Computed values

With PET-OMat-S (machine-learned potential), we obtain for FeRu6Sb [P4/mmm] an isotropic shear modulus μ (Hill approximation) of 99.18 GPa, a modulus of elasticity (Hill average) of 256.8 GPa, an elastic stiffness c11 of 316.1 GPa, an elastic stiffness c12 of 154.6 GPa, an elastic stiffness c13 of 158.9 GPa and an elastic stiffness c33 of 298.7 GPa. With HSE06, we obtain for LiLuNiSn [F-43m] a calculated smallest valence-to-conduction band gap at the same k-point of 1.123 eV. With RS-DDH, we obtain for BaPb2Sc4O9 [R-3m] a calculated smallest valence-to-conduction band gap at the same k-point of 3.575 eV. With SOGGA, we obtain for Hf3FeIr2 [P4/mmm] ((001) in-plane biaxial strain of +2.4%) a calculated bandgap of 0.0 eV.